First-principles data

When PdAgSb4 (P4/mmm, no. 123) is calculated with DFT-PBEsol, the density of states within about 0.2 eV of the Fermi level is 0.383 states/eV per atom.
We ran PET-OMAD-S (machine-learned potential) on Ga7P2Bi4Sb (R3m, no. 160) and found that its lowest optical phonon at the zone centre (negative if imaginary) is 19.48 cm⁻¹.
We ran PBEsol+DMFT on VN (I41md, no. 109) and found that its largest lasting moment of a d shell in the paramagnet is 0.000 μB and its largest instantaneous moment of a d shell is 1.671 μB.
We ran MS1 on TaTcIrAl (P4/nmm, no. 129) (remark: doubtful) and found that its density of states within about 0.4 eV of the Fermi level is 0.234 states/eV per atom.
We ran DFT-PBEsol on Nb2FeIr (P4/mmm) and found that its Poisson's ratio (Hill average) is 0.393, its longitudinal speed of sound in a polycrystal is 5.011 km/s, its transverse speed of sound in a polycrystal is 2.105 km/s and its elastic Debye temperature is 288.5 K.
We ran PET-OMAD-S (machine-learned potential) on ordered HgBeSe0.5Te1.5 (P3m1, no. 156) (+1.6% equibiaxial strain in (10-10)) and found that its volume is 27.0 Å³ per atom.
When Mg2BeCd3S6 (P3m1, no. 156) is calculated with PET-OMat-S (machine-learned potential), the bulk modulus is 56 GPa.
When La2Ni3ZnSb4 (P-4m2, no. 115) is calculated with BLYP (remark: doubtful: the average over energy may be far from the value at the Fermi level itself, and can even change the other way), the density of states within about 0.2 eV of the Fermi level is 0.409 states/eV per atom.
When InGa2AuP4 (P-42m, no. 111) is calculated with GFN1-xTB (tight binding) (remark: without LO-TO splitting), the highest zone-center phonon is 337 cm⁻¹.
We ran GAM on Ir2ZnAl (P42/mmc, no. 131) (remark: doubtful) and found that its density of states within about 0.4 eV of the Fermi level is 0.308 states/eV per atom.
When monoclinic NbTe2 is calculated with OFR2, the density of states within about 0.2 eV of the Fermi level is 0.414 states/eV per atom.
When ordered Hg0.5Cd0.5Se0.5Te0.5 (Pmn21, no. 31) is calculated with DFT-HSE06, the theoretical band gap is 0.43 eV.